a-SiO2 with a surface OH coverage of 4.1 per nm², SiH2I2 adsorbed, A = 1.45 nm² per cell by r²SCAN+rVV10 (remark: not checked against measurements; one patch of a glass that a learned potential made; the slab has a lower form) → energy change on adsorption of the intact molecule (negative if bound) -0.70 eV